Computed values

| crystal | case | functional | remark | result |
|---|---|---|---|---|
| gas-phase oxidative addition Rh(EtCp) + PH3 → RhH(EtCp)(PH2) | - | PBE0-D3(BJ)//ωB97X-D3(BJ) | the same calculation in ωB97M-V missed its lab check on transition metals' reaction enthalpies | ΔH of reaction at 298 K -196.3 kJ/mol |
| gas-phase ligand exchange Cu(P(CH3)3)Cp + AlCl3 → Cu(P(CH3)3)Cl + AlCpCl2 | - | PBE0-D3(BJ)//ωB97X-D3(BJ) | not checked against measurements | ΔH of reaction at 298 K -7.1 kJ/mol |
| the gas-phase ligand exchange Ru(Me-amd)2(CO)2 + SiH2I2 → Ru(Me-amd)I(CO)2 + SiH2IN(C(CH3)(NCH3))(CH3) | Me-amd: N,N'-dimethylacetamidinate | PW6B95-D3(BJ)//ωB97X-D3(BJ) (ωB97X-V for some structures) | not checked against measurements | ΔH of reaction at 298 K -15.5 kJ/mol |
| the gas-phase ligand exchange In(CH3)3 + Si(CH3)3(N(CH3)2) → In(N(CH3)2)(CH3)2 + Si(CH3)4 | - | PW6B95-D3(BJ)//ωB97X-D3(BJ) | not checked against measurements | ΔH of reaction at 298 K 10.6 kJ/mol |
| the gas-phase oxidative addition Pt(CH3)2(CO) + N2H4 → Pt(CH3)2(NH2)2(CO) | - | r2SCAN-D4//ωB97X-D3(BJ) | the same calculation in ωB97M-V missed its lab check on transition metals' reaction enthalpies | ΔH of reaction at 298 K -85.6 kJ/mol |
| gas-phase protolysis of the tantalum complex Ta(N(CH₃)₂)5 by CH₃OH to give Ta(N(CH₃)₂)4(CH₃O) + HN(CH₃)₂ | - | ωB97M-V//ωB97X-D3(BJ) | this method missed its lab check on transition metals' reaction enthalpies | ΔH of reaction at 298 K -62.7 kJ/mol; molar Gibbs energy change on reaction at 100 °C and a pressure of 1 bar -73.0 kJ/mol; molar Gibbs energy change on reaction at 200 °C and a pressure of 1 bar -75.1 kJ/mol; molar Gibbs energy change on reaction at 300 °C and a pressure of 1 bar -77.0 kJ/mol; molar Gibbs energy change on reaction at 400 °C and a pressure of 1 bar -78.8 kJ/mol |
| gas-phase silylation reaction Hf(N(CH₃)₂)4 + Si₂H₆ → Hf(N(CH₃)₂)3(SiH₃) + SiH₃N(CH₃)₂ | - | r2SCAN-D4//ωB97X-D3(BJ) | not checked against measurements | ΔH of reaction at 298 K 37.9 kJ/mol |
| the gas-phase protolysis Ga(CH3)3 + (CH3)2NNH2 → Ga(CH3N(CH3)NH)(CH3)2 + CH4 | - | PW6B95-D3(BJ)//ωB97X-D3(BJ) | - | ΔH of reaction at 298 K -72.1 kJ/mol |
| oxidative addition reaction IrCl₃ + CH₄ → IrH(CH₃)Cl₃ in the gas phase | - | CCSD(T)//ωB97X-D3(BJ) | the same calculation in ωB97M-V missed its lab check on transition metals' reaction enthalpies; a species has a lower, rearranged form; strong spin-orbit coupling is left out | ΔH of reaction at 298 K -2.7 kJ/mol |
| gas-phase ligand exchange Al(CH3CH(CH3)O)(CH3)2 + Ga(CH3)3 → Al(CH3)3 + Ga(CH3CH(CH3)O)(CH3)2 | - | r2SCAN-D4//ωB97X-D3(BJ) | not checked against measurements | ΔH of reaction at 298 K 54.3 kJ/mol |
| homogeneous gas-phase protolytic reaction between Ga(CH₃)₃ and CH₃SH producing Ga(CH₃S)(CH₃)₂ and CH₄ | - | r2SCAN-D4//ωB97X-D3(BJ) | - | ΔH of reaction at 298 K -115.9 kJ/mol |
| oxidative addition reaction RuH₂(PF₃)₃ + HI → RuH₃I(PF₃)₃ in the gas phase | - | PW6B95-D3(BJ)//ωB97X-D3(BJ) | the same calculation in ωB97M-V missed its lab check on transition metals' reaction enthalpies; a species has a lower, rearranged form | ΔH of reaction at 298 K -88.8 kJ/mol |
| the gas-phase oxidative addition IrCl(CO)3 + CH3OH → IrH(CH3O)Cl(CO)3 | - | r2SCAN-D4//ωB97X-D3(BJ) | the same calculation in ωB97M-V missed its lab check on transition metals' reaction enthalpies | ΔH of reaction at 298 K 39.7 kJ/mol |
| the gas-phase ligand exchange TiH3F + SiH4 → TiH4 + SiH3F | - | r2SCAN-D4//ωB97X-D3(BJ) | not checked against measurements | ΔH of reaction at 298 K 132.7 kJ/mol |
| homogeneous gas-phase protolytic reaction between PtF₆ and HCl producing PtClF₅ and HF | - | CCSD(T)//ωB97X-D3(BJ) | the same calculation in ωB97M-V missed its lab check on transition metals' reaction enthalpies; strong spin-orbit coupling is left out | ΔH of reaction at 298 K -81.6 kJ/mol |
| the gas-phase ligand exchange Sn(CH3)4 + Zn(C2H5)2 → Sn(C2H5)(CH3)3 + Zn(C2H5)(CH3) | - | r2SCAN-D4//ωB97X-D3(BJ) | not checked against measurements | ΔH of reaction at 298 K -7.5 kJ/mol |
| homogeneous gas-phase protolytic reaction between WH(O)₂Cl and H₂ producing WH₂(O)₂ and HCl | - | CCSD(T)//ωB97X-D3(BJ) | the same calculation in ωB97M-V missed its lab check on transition metals' reaction enthalpies | ΔH of reaction at 298 K 141.7 kJ/mol |
| the gas-phase oxidative addition Mo(C6H6)(CO)2 + CH3CH2I → Mo(C2H5)(C6H6)I(CO)2 | - | ωB97M-V//ωB97X-D3(BJ) | this method missed its lab check on transition metals' reaction enthalpies; the path may end in a higher isomer of the product | ΔH of reaction at 298 K -151.9 kJ/mol; molar Gibbs energy change on reaction at 100 °C and a pressure of 1 bar -82.7 kJ/mol; molar Gibbs energy change on reaction at 200 °C and a pressure of 1 bar -63.9 kJ/mol; molar Gibbs energy change on reaction at 300 °C and a pressure of 1 bar -45.4 kJ/mol; molar Gibbs energy change on reaction at 400 °C and a pressure of 1 bar -27.0 kJ/mol |
| the gas-phase ligand exchange PtH2(MeCp)(CH3) + BH3 → PtH3(MeCp) + BH2CH3 | - | r2SCAN-D4//ωB97X-D3(BJ) | not checked against measurements | ΔH of reaction at 298 K -81.8 kJ/mol |
| the gas-phase abstraction SiH2Cl2 + Br → SiHCl2 + HBr | - | PW6B95-D3(BJ)//ωB97X-D3(BJ) | - | ΔH of reaction at 298 K 13.7 kJ/mol |
| the gas-phase ligand exchange WH3F3 + BH3 → WH4F2 + BH2F | - | PW6B95-D3(BJ)//ωB97X-D3(BJ) | not checked against measurements | ΔH of reaction at 298 K -33.3 kJ/mol |
| bimolecular gas-phase exchange NbF₅ + SiCl(CH₃)₃ → NbClF₄ + SiF(CH₃)₃ | - | ωB97M-V//ωB97X-D3(BJ) | not checked against measurements | ΔH of reaction at 298 K -8.2 kJ/mol; molar Gibbs energy change on reaction at 100 °C and a pressure of 1 bar -11.5 kJ/mol; molar Gibbs energy change on reaction at 200 °C and a pressure of 1 bar -12.3 kJ/mol; molar Gibbs energy change on reaction at 300 °C and a pressure of 1 bar -13.0 kJ/mol; molar Gibbs energy change on reaction at 400 °C and a pressure of 1 bar -13.7 kJ/mol |
| gas-phase ligand exchange Cu(hfac)(vtms) + BH3 → CuH(vtms) + BH2OC(CF3)(CHC(CF3)(O)) | hfac: hexafluoroacetylacetonate, vtms: vinyltrimethylsilane, SiC5H12 | ωB97M-V//ωB97X-D3(BJ) | not checked against measurements | ΔH of reaction at 298 K 21.2 kJ/mol; molar Gibbs energy change on reaction at 100 °C and a pressure of 1 bar 6.5 kJ/mol; molar Gibbs energy change on reaction at 200 °C and a pressure of 1 bar 1.6 kJ/mol; molar Gibbs energy change on reaction at 300 °C and a pressure of 1 bar -3.5 kJ/mol; molar Gibbs energy change on reaction at 400 °C and a pressure of 1 bar -8.7 kJ/mol |
| homogeneous gas-phase protolytic reaction between Pt(CH₃O)(CH₃)(CO)₂ and CH₃OH producing Pt(CH₃O)₂(CO)₂ and CH₄ | - | PW6B95-D3(BJ)//ωB97X-D3(BJ) | the same calculation in ωB97M-V missed its lab check on transition metals' reaction enthalpies | ΔH of reaction at 298 K -1.6 kJ/mol |
| gas-phase oxidative addition Ir(Me-amd)(CO) + H2 → IrH2(Me-amd)(CO) | Me-amd: N,N'-dimethylacetamidinate | PW6B95-D3(BJ)//ωB97X-D3(BJ) | the same calculation in ωB97M-V missed its lab check on transition metals' reaction enthalpies | ΔH of reaction at 298 K -167.4 kJ/mol |
| gas-phase abstraction MoCp2Cl2 + H → MoCp2Cl + HCl | - | r2SCAN-D4//ωB97X-D3(BJ) | the same calculation in ωB97M-V missed its lab check on transition metals' reaction enthalpies | ΔH of reaction at 298 K -135.6 kJ/mol |
| gas-phase reaction HfCp2Cl2 + cyclo[NHSiH2NHSiH2] → Hf(NHSiH2NHSiH2(cyclo[CHCHCHCHCH]))CpCl2 | second reactant: a molecular model of a silazane ring of two Si; surface modeled: silicon nitride | PW6B95-D3(BJ)//ωB97X-D3(BJ) | not checked against measurements; the new group bends back onto the metal, which a surface may not allow; a structure keeps a stray imaginary mode | ΔH of reaction at 298 K -10.2 kJ/mol |
| homogeneous gas-phase protolytic reaction between SiBr(OH)₃ and H₂O producing Si(OH)₄ and HBr | - | ωB97M-V//ωB97X-D3(BJ) | - | ΔH of reaction at 298 K -23.4 kJ/mol; molar Gibbs energy change on reaction at 100 °C and a pressure of 1 bar -18.0 kJ/mol; molar Gibbs energy change on reaction at 200 °C and a pressure of 1 bar -16.7 kJ/mol; molar Gibbs energy change on reaction at 300 °C and a pressure of 1 bar -15.6 kJ/mol; molar Gibbs energy change on reaction at 400 °C and a pressure of 1 bar -14.7 kJ/mol |
| the gas-phase abstraction Co(acac)2 + OH → Co(CH3C(O)CHC(CH2)O)(acac) + H2O | acac: acetylacetonate | ωB97M-V//ωB97X-D3(BJ) | this method missed its lab check on transition metals' reaction enthalpies | ΔH of reaction at 298 K -95.6 kJ/mol; molar Gibbs energy change on reaction at 100 °C and a pressure of 1 bar -99.2 kJ/mol; molar Gibbs energy change on reaction at 200 °C and a pressure of 1 bar -100.5 kJ/mol; molar Gibbs energy change on reaction at 300 °C and a pressure of 1 bar -101.9 kJ/mol; molar Gibbs energy change on reaction at 400 °C and a pressure of 1 bar -103.3 kJ/mol |
| bimolecular gas-phase exchange MoOCl₃ + Al(C₂H₅)₃ → MoO(C₂H₅)Cl₂ + Al(C₂H₅)₂Cl | - | CCSD(T)//ωB97X-D3(BJ) | not checked against measurements | ΔH of reaction at 298 K -104.7 kJ/mol |
| homogeneous gas-phase protolytic reaction between In(CH₃)₂(OH) and H₂O producing In(CH₃)(OH)₂ and CH₄ | - | PW6B95-D3(BJ)//ωB97X-D3(BJ) | - | ΔH of reaction at 298 K -55.7 kJ/mol |
| homogeneous gas-phase protolytic reaction between WH(O)Cl₃ and H₂ producing WH₂(O)Cl₂ and HCl | - | r2SCAN-D4//ωB97X-D3(BJ) | the same calculation in ωB97M-V missed its lab check on transition metals' reaction enthalpies | ΔH of reaction at 298 K 75.5 kJ/mol |